First-principles data

The etch step (*O)SiF3 + NF3(g) → *ONF2 + SiF4(g) (NF3 breaking the last Si-O back bond; once the site has reacted with 1 HF) on amorphous SiO2 with 4.1 F per nm² (at the Si that starts bonded to F at 1.56, F at 1.57, F at 1.57 and O at 1.61 Å, whose 1.61 Å bond breaks, 1.45 nm² cell) was studied in r2SCAN+rVV10 (remark: one patch of a glass that a learned potential made; one site of one small amorphous model; the surface is metastable, as it has a lower form), where its Si-F distance at the transition state (a bond that the reaction forms) equals 1.68 Å, its O-N distance at the transition state (a bond that the reaction forms) equals 2.44 Å, its F-N distance at the transition state (a bond that the reaction breaks) equals 2.34 Å, its Si-O distance at the transition state (a bond that the reaction breaks) equals 1.72 Å and its lower bound on the transition state's imaginary frequency equals 201 cm-1.